First-principles data

| formula | symmetry | case | functional | remark | surface energy per unit area [J/m2] |
|---|---|---|---|---|---|
| Ti2Al3(110) surface | P4/m, No. 83 | 8.9 Å thick | HSEsol | doubtful: it includes the strain energy of another functional's geometry | 2.57 |
| BaSr2FeO5 | Immm | (010) surface, 5.8 Å film | SevenNet-l3i5 (machine-learned potential) | - | 1.02 |
| Mg4ZrAg5(101) surface | P4/mmm, No. 123 | 12.4 Å thick | PBEsol | - | 1.28 |
| ordered Ga0.25Al0.75As0.75Sb0.25(11-20) surface | P3m1, No. 156 | 6.1 Å thick | MS-PBEl | doubtful: it includes the strain energy of another functional's geometry | 0.59 |
| Ca3NiAl3Si2(10-10) surface | P-62m, No. 189 | 11.8 Å thick | r2SCAN+rVV10 | - | 1.27 |
| NiWP2(10-10) surface | P6_3/mmc, No. 194 | 8.6 Å thick | HSEsol | doubtful: it includes the strain energy of another functional's geometry | 2.20 |
| Mg4GaSn5(101) surface | P4/mmm, No. 123 | 9.9 Å thick | PBEsol | - | 0.64 |
| ordered In0.5Ga0.5As0.5Sb0.5(110) surface | P4mm, No. 99 | 16.1 Å thick | HISS | doubtful: it includes the strain energy of another functional's geometry | 0.17 |
| Pd4AuSn(010) surface | C2/m, No. 12 | 7.9 Å thick | HSE06 | doubtful: it includes the strain energy of another functional's geometry | 1.37 |
| Ga3N2P(10-10) surface | P31m, No. 157 | 10.2 Å thick | PBEsol | - | 0.60 |
| Mg2CdN2(110) surface | I4/mmm, No. 139 | 4.4 Å thick | r2SCAN+rVV10 | - | 0.83 |
| LiNbIrAl(110) surface | F-43m, No. 216 | 4.3 Å thick | MACE-MPA-0+D3(BJ) (machine-learned potential) | - | 2.38 |
| Ba4Bi2S | C2/m | (110) surface, 8.9 Å film | WC | - | 0.41 |
| CsTlZn2Sb2(11-20) surface | P-3m1, No. 164 | 4.5 Å thick | vdW-DF3-opt1 | doubtful: it includes the strain energy of another functional's geometry | 0.43 |
| LaAgF4 | P4/mmm | (101) surface, 6.6 Å film | PET-MAD-S 1.6 (machine-learned potential) | - | 0.46 |
| Zr2TaSi2(100) surface | P4/mbm, No. 127 | 17.1 Å thick | r2SCAN+SOC | doubtful: it includes the strain energy of another functional's geometry | 2.70 |
| AgInTe2 | Pna21 | (010) surface, 13.6 Å film | r2SCAN+D3(BJ)-ATM | - | 0.34 |
| AuBi(10-10) surface | P6_3/mmc, No. 194 | 7.9 Å thick | PET-OMat-S (machine-learned potential) | - | 0.31 |
| TlHClBr(010) surface | Cm, No. 8 | 10.0 Å thick | PET-OMAD-S (machine-learned potential) | - | 0.07 |
| Fe3Co3Ni | I4mm | (110) surface, 3.5 Å film | r2SCAN | - | 2.46 |
| La2PtSi2(010) surface | C2/m, No. 12 | 4.3 Å thick | r2SCAN | doubtful: it includes the strain energy of another functional's geometry | 1.24 |
| K2NaBi | P63/mmc | (10-10) surface, 14.8 Å film | r2SCAN | - | 0.52 |
| Y6CSe5 | C2/m | (010) surface, 17.8 Å film | r2SCAN | - | 0.87 |
| Y3PtAl3Si2(10-10) surface | P-62m, No. 189 | 17.8 Å thick | PET-OMAD-S (machine-learned potential) | - | 1.27 |
| ordered ZnS0.4Se0.2Te0.4(11-20) surface | R3m, No. 160 | 6.0 Å thick | r2SCAN | - | 0.33 |
| Cs2TiClBr5(100) surface | I4mm, No. 107 | 14.9 Å thick | PBEsol | - | 0.09 |
| NbTi2C3(10-10) surface | P-3m1, No. 164 | 10.7 Å thick | r2SCAN | - | 3.81 |
| Sc4IrNi2(0001) surface | R-3m, No. 166 | 21.5 Å thick | HSE06 | doubtful: it includes the strain energy of another functional's geometry | 1.00 |
| Sc5As4S(110) surface | I4/m, No. 87 | 12.0 Å thick | LDA | doubtful: it includes the strain energy of another functional's geometry | 1.33 |
| YbH2O2Cl(010) surface | P2_1/m, No. 11 | 5.3 Å thick | r2SCAN | - | 0.62 |
| SrZnSn2(010) surface | P2_1/m, No. 11 | 13.5 Å thick | r2SCAN+D3(BJ)-ATM | doubtful: it includes the strain energy of another functional's geometry | 0.71 |
| Ti3Cu4Si2(10-10) surface | P-62m, No. 189 | 5.2 Å thick | AM05 | doubtful: it includes the strain energy of another functional's geometry | 2.69 |